Calculations on the reaction Si-O + HF → Si-F + H-O of one molecule with one Si-O bond in H-free amorphous silicon oxycarbide with 9 at.% C (Si42C10O64 model) (at one 1.6 Å bond picked as typical, with the attacked Si bonded to 3 O and 1 C, and the leaving O to 2 Si at an angle of 131° to the bond) with r2SCAN on r2SCAN+rVV10 geometries (remark: not checked against measurements; the glass is a bond-switching model) yield a pre-reaction complex (PRC) formation energy from the free gas molecule and the empty glass host of -0.30 eV.
With HSE06, we obtain for Ta(i) diffusion in zinc-blende SiGe in F-43m (an ordered alloy, path: the lowest for long-range travel, charge 0) (remark: a change of spin could lower the barrier; not checked against measurements) a lowest eigenvalue of the saddle-point elastic dipole tensor relative to the orientation-averaged ground state (positive for lattice expansion) of 7.4 eV, an intermediate principal value of the saddle-point elastic dipole tensor relative to the orientation-averaged ground state (positive = expansive) of 7.4 eV and a largest principal value of the saddle-point elastic dipole tensor relative to the orientationally averaged ground-state dipole tensor (positive for lattice expansion) of 7.7 eV.
Calculations on the band of the umbrella of GeH3 bonded to Ge (one mode per cell) at the reacting site after the step GeH4(g) + Cl* → GeH3* + HCl(g) (at a surface Ge atom next to Si) on Cl-terminated Si(001)-(2×1) (2.4 nm² cell) with r2SCAN+rVV10 (remark: not checked against measurements; this method's intensities are noisy on Si and Ge, and weak ones by twofold or more; the product may have lower forms) yield an IR intensity per cell with the field normal to the surface of 63 km/mol.
With ωB97X-D3(BJ), we obtain for gaseous GaH2(NEt2) (name: (diethylamido)dihydridogallium) a stockholder (Hirshfeld) charge on Ga of 0.40 e, a Hirshfeld net atomic charge of each hydrogen atom bonded only to the central gallium atom of -0.13 e and a Hirshfeld charge on the NEt2 ligand of -0.15 e.
Calculations on the gas-phase dissociative electron attachment e⁻ + SnFI → SnI⁻ + F with r2SCAN-D4//ωB97X-D3(BJ) (remark: not checked against measurements) yield a thermodynamic energy threshold E_thr at 0 K of 3.40 eV.
With r2SCAN+rVV10, we obtain for Ta(NtBu)(NEtMe)3 adsorbed on hydroxylated α-Al2O3(0001), with 15.3 bridging OH per nm² (coverage 0.73 per nm², intact) a total Bader charge summed over the adsorbate atoms, net of nuclear charge of 0.03 e and a vacuum energy level shift on adsorption of -0.12 eV.
With r2SCAN, we obtain for an In atom (neighbours O at 2.11, 2.12, 2.14, 2.15 and 2.16 Å; nearest metal Zn at 3.19 Å; 2.42 Å from the defect) at interstitial H (charge +1; as a hydroxyl; nearest metals Zn at 2.2 Å, Zn at 2.3 Å, In at 2.4 Å, Zn at 2.8 Å and In at 2.9 Å) in amorphous In-Zn oxide (In:Zn = 1:1) (remark: such values missed their lab check, which had only other elements; a learned potential made the glass) a QCC C_Q for In-115 of 225 MHz and a quadrupolar asymmetry of 0.39.
Calculations on Re substituting for Mo at the Σ9 (114)[1-10] symmetric tilt grain boundary in bcc Mo (one Re atom per 0.21 nm² of boundary, pulled along its normal at 0 K with the lateral lattice held, 36-site bicrystal 4.5 Å across at its narrowest with boundaries 14 Å apart, strain counted from the clean bicrystal's length) with r2SCAN (remark: not fully relaxed) yield a largest void radius at 15% strain (measured to the nearest nucleus) of 2.9 Å and a largest lateral slip between neighbouring atoms (at 15% strain) of 0.2 Å.
With r2SCAN, we obtain for a Ga atom (bonded to 4 O; 3.15 Å from the defect) at an O vacancy holding one H (charge -1; as H on metal; the missing O was bonded to 2 In and 1 Ga; nearest metals Ga at 1.8 Å, In at 2.2 Å, In at 2.5 Å, Ga at 3.2 Å and In at 3.5 Å) in amorphous InGaZnO4 with a low mass density of 5.24 g cm⁻³ (remark: such values missed their lab check; a learned potential made the glass; metals trap two of the electrons, and in HSE06 such forms are almost never as stable as charge +1; includes a lasting rearrangement of the glass) a ⁷¹Ga C_Q of -17.2 MHz and a quadrupolar asymmetry of 0.22.
Calculations on the band of the symmetric C-H stretch of CH2 bonded to two C (mixed with the symmetric C-H stretch of CH3 bonded to O; one mode per cell) at the reacting site after the step O-H* + Si(nPr)(OMe)3 → O-Si(nPr)(OMe)2* + MeOH on amorphous SiO2 with 4.1 OH/nm² (1.5 nm² cell) with PBEsol (remark: not checked against measurements; one small patch, and a learned potential made the glass; the product may have lower forms; rough, from few k-points) yield an integrated IR absorption intensity per cell, summed over both in-plane polarisations of 8.4 km/mol.
With PBE0-D3(BJ) on r2SCAN+rVV10 geometries, we obtain for the reaction P-O + HCl → P-Cl + H-O of one molecule with one P-O bond in phosphosilicate glass with one P to eight Si (modelled as Si32P4O74) (at one 1.58 Å bond picked for a low product, with the attacked P bonded to 4 O, and the leaving O to 1 P and 1 Si at an angle of 143° to the bond) (remark: the glass is a bond-switching model) a computed electronic gap of the cell at k = 0 before the gas molecule enters of 7.79 eV, a computed zone-center band gap of the supercell with the intact molecule next to the reaction site of 6.90 eV, a computed electronic gap of the cell at k = 0 in the transition state (TS) of 5.48 eV and a computed supercell band gap at Γ in the product state of 7.77 eV.
With HSE06 on r2SCAN geometries, we obtain for slip by 1/3[2-1-10] on the (0001) plane in indium(III) phosphide in P63mc (in the shuffle set) (remark: not checked against measurements) a γ_usf, relaxed parallel as well as perpendicular to the slip plane of 987 mJ/m².
Calculations on the gas-phase reaction Si3H8 + NH3 → SiH(SiH3)2(NH2) + H2 with transition-state theory on ωB97M(2)//PBE0-D3(BJ) (remark: not checked against measurements; the barrier from the reactants' complex may be much higher) yield a log10 of the pseudo-first-order rate constant in s⁻¹ at 100 Pa of co-reactant and 200 °C of -15.7, a log10 of the pseudo-first-order rate constant in s⁻¹ at 100 Pa of co-reactant and 300 °C of -12.6 and a log10 of the pseudo-first-order rate constant in s⁻¹ at 100 Pa of co-reactant and 400 °C of -10.3.
Calculations on TiCl4 adsorbed on a full inhibitor layer of acetylacetone (enol) (bound by Hacac + NH2* → C5H7O2* + NH3; 3.4 per nm²), less one molecule per cell, on amorphous Si3N4 with 4.3 NH2 and 4.3 NH per nm² (1.16 nm² cell) with ωB97M-V//r2SCAN+rVV10 (remark: not checked against measurements; one patch of a glass that a learned potential made; the slab has a lower form) yield an adsorption energy of the intact molecule, negative when bound of -1.06 eV.
Calculations on a Zn atom (neighbours O at 1.92, 1.93, 2.01 and 2.07 Å; nearest metal Ga at 3.07 Å; 2.28 Å from the defect) at interstitial H (charge +1; as a hydroxyl; nearest metals Zn at 2.3 Å, Ga at 2.4 Å, Zn at 2.7 Å, In at 2.8 Å and Ga at 2.9 Å) in amorphous In-Ga-Zn oxide (In:Ga:Zn = 3:1:2) with LAK on r2SCAN geometries (remark: such values missed their lab check; a learned potential made the glass) yield a ⁶⁷Zn quadrupole coupling constant (C_Q) of -26.5 MHz and a quadrupolar asymmetry of 0.56.
Calculations on the reaction Cu(cod)* → Cu(cyclo[CH2CH2CHCHCH2CHCHCH])* + H* on Al-terminated θ-CuAl2(001) (cod: 1,5-cyclooctadiene) with harmonic transition-state theory on RPBE//rev-vdW-DF2 (remark: the barrier may be too low, as DFT didn't follow the whole path) yield a lg(k_fwd/s⁻¹) at 200 °C of 3.0, a lg(k_fwd/s⁻¹) at 300 °C of 4.9, a lg(k_fwd/s⁻¹) at 400 °C of 6.3 and a base-10 logarithm of the per-site reverse rate constant in s⁻¹ at 300 °C and unit coverages of 5.4.
With r2SCAN, we obtain for an O atom (bonded to 3 In and 1 Zn; to 4 In and 1 Zn without the defect; 3.24 Å from the defect) at an O vacancy holding one H (charge +1; as H on metal; the missing O was bonded to 4 In; nearest metals In at 2.0 Å, In at 2.2 Å, In at 2.8 Å, In at 3.0 Å and In at 3.6 Å) in In-Zn-O in the amorphous phase (In:Zn at. ratio 5:1) (remark: such values missed their lab check; a learned potential made the glass) an oxygen-17 quadrupolar coupling C_Q of 1.20 MHz and a quadrupolar asymmetry of 0.62.
With rev-vdW-DF2, we obtain for SiCl2I* on Si-terminated TiSi(210) (cell axes b < c < a) (remark: this method missed its lab check; some starts fell apart, so it may be short-lived) an E_f (vs. HCl(g), SiH4(g), HI(g), H2(g)) of -4.18 eV.
With r2SCAN, we obtain for an O atom (bonded to 2 In and 1 Ga; 3.56 Å from the defect) at an O vacancy holding two H (charge 0; as two H on metals; the missing O was bonded to 1 Ga and 3 Zn; nearest metals Zn at 1.7 Å, Zn at 1.9 Å, Zn at 1.9 Å, Ga at 2.4 Å and In at 3.5 Å) in amorphous indium gallium zinc oxide with an atomic ratio of In:Ga:Zn = 1:2:1 (remark: not checked against measurements; a learned potential made the glass; includes a lasting rearrangement of the glass; with the core hole its sign may differ) an initial-state contribution to the O 1s binding energy shift from the average over O atoms in the defect-free film of -0.18 eV and a ΔEB(O 1s, initial state) with respect to the same site in the defect-free cell of 0.13 eV.
With rev-vdW-DF2, we obtain for N at a subsurface interstitial site of Al-terminated Al3Ta(110) (1.4 N atoms/nm², most stable site up to 2.15 Å deep) a vibrational wavenumber of N in the frozen host (lowest of its three modes) of 234 1/cm, a middle of the three vibrational frequencies of N (host atoms fixed) of 368 1/cm and a frozen-host frequency of the hardest of the three vibrational modes of the nitrogen atom of 682 1/cm.
Calculations on the reaction SiBr* → Br* + Si* on Si-terminated C49-TiSi2(021) (axes a < c < b) with optB88-vdW//rev-vdW-DF2 (remark: the same calculation in rev-vdW-DF2 missed its lab check) yield an intrinsic activation energy of the surface step, from the adsorbed reactant of 0.58 eV.
With scalar-relativistic MP2, we obtain for a neutral Ne atom interacting with a neutral Ta atom in vacuum (lowest electronic state found, relative to the separate atoms) (remark: not checked against measurements; lacks spin-orbit coupling, which matters here) a pair interaction energy at an interatomic distance of 0.8 Å of 191.3 eV, a pair interaction energy at an interatomic distance of 0.9 Å of 118.5 eV, a pair interaction energy at an interatomic distance of 1 Å of 75.48 eV, a pair interaction energy at an interatomic distance of 1.1 Å of 48.78 eV, a pair interaction energy at an interatomic distance of 1.2 Å of 31.70 eV and a pair interaction energy at an interatomic distance of 1.3 Å of 20.77 eV.
With TASK, we obtain for interstitial-type H defect near the boundary of non-crystalline Al2O3 on non-crystalline InGaZn4O7 (0.8 Å into the amorphous Al2O3 from interface 1, bonded to 1 O at charge +1, bonded to 1 Ga at charge -1) (remark: one site in one model; includes a wider rearrangement of the stack; the same calculation in HSE06 missed its lab check) a +1/-1 trap level above the valence band edge of amorphous InGaZn4O7 of 2.16 eV.
Calculations on an adlayer of MoCp on Si-terminated hexagonal MoSi2(10-11) (1.07 nm² cell) with rev-vdW-DF2 (remark: not checked against measurements; the surface itself rearranges) yield an integral formation energy per adsorbate at 4.7 nm⁻², Mo(s)/CH4(g)/H2(g) references of 5.20 eV.
Calculations on the reaction NH2N* → NHN* + H* on Rh(211) with optB88-vdW//rev-vdW-DF2 (remark: not checked against measurements) yield a reaction energy at infinite separation of the adsorbed species of -0.46 eV.
Calculations on substitutional nitrogen in diamond-cubic germanium in Fd-3m (at the measured lattice, charge 0, spin 1/2, about C3v symmetry, nucleus: N with 4 Ge at 2.10 to 2.13 Å, part of the defect, 2.12 Å from the atom with the most spin) with r2SCAN on HSE06 geometries (remark: probably depends on the cell's size; sensitive to the k-mesh; in a test radical the isotropic part was over 25% off the all-electron value) yield a ¹⁴N Fermi contact hyperfine constant of 175 MHz and an axial part b of the ¹⁴N hyperfine interaction (A∥ = a_iso + 2b) of 0.53 MHz.
Calculations on the decomposition of chemisorbed or physisorbed NCH2CHN to surface-bound CH2CHN and N on Al/Ni-terminated NiAl(110) with optB88-vdW//rev-vdW-DF2 (remark: the same calculation in rev-vdW-DF2 missed its lab check) yield an intrinsic activation energy of the surface step, from the adsorbed reactant of 1.37 eV.
With PBE0-D3(BJ) on r2SCAN+rVV10 geometries, we obtain for the reaction Si-CH3 + HBr → Si-Br + CH4 of one molecule with one Si-CH3 bond in hydrogenated amorphous silicon carbonitride (SiCN:H) with 39% H (modelled as Si36N22C28H54) (at one 1.88 Å bond picked for a low transition state, with the attacked Si bonded to 1 N and 3 C, and the leaving C to 3 H and 1 Si at angles of 106°, 112° and 116° to the bond) (remark: the glass is a bond-switching model) a computed electronic gap of the cell at k = 0 before the gas molecule enters of 5.46 eV, a computed zone-center band gap of the supercell with the intact molecule next to the reaction site of 5.45 eV, a computed electronic gap of the cell at k = 0 in the transition state (TS) of 5.44 eV and a computed supercell band gap at Γ in the product state of 5.42 eV.
With harmonic transition-state theory on rev-vdW-DF2, we obtain for the elementary step CH2CCH2* + O* → CH2CCH* + OH* on Ru(0001) (remark: this method missed its lab check on barriers) a log10 of the forward reaction rate per site in s⁻¹ at unit coverages and 200 °C of -1.1, a log10 of the forward reaction rate per site in s⁻¹ at unit coverages and 300 °C of 1.4, a log10 of the forward reaction rate per site in s⁻¹ at unit coverages and 400 °C of 3.1 and a base-10 logarithm of the per-site reverse rate constant in s⁻¹ at 300 °C and unit coverages of 2.8.
With r2SCAN-D4/SMD//B3LYP-D4, we obtain for the aqueous oxidation of the Si-B bond of SiH2(OH)-BH3⁻ (a cluster model of boron-doped silicon) by peracetic acid (3 further explicit waters, etchant at 1 mol/L, one-step oxidation) (remark: this method missed its lab check) a largest free energy barrier at 25 °C measured from the reactants or any preceding minimum of 52.6 kJ/mol and a log₁₀(k_TST/s⁻¹) per bond (25 °C, [etchant] = 1 M) of 3.6.
Calculations on the gas-phase dissociation GaF3(SMe2)⁻ (in loosely held pieces) → GaF2(SMe2)⁻ (as loosely held pieces) + F with ωB97M-V//ωB97X-D3(BJ) (remark: not checked against measurements) yield a dissociation energy D_0 of 4.14 eV.
Calculations on magnesium substituting for hafnium in hafnium zirconate in Pc (polar orthorhombic phase, Hf and Zr in alternate (001) planes, charge -1, spin 1/2, about C1 symmetry, nucleus: O with 1 Mg at 2.11 Å, 1 Hf at 2.26 Å and 1 Zr at 2.28 Å, with the most spin) with r2SCAN on HSE06 geometries yield an eQV_zz/h at the ¹⁷O nucleus of -13.1 MHz and a spin density integrated over the atom's Voronoi cell of 0.774 electrons.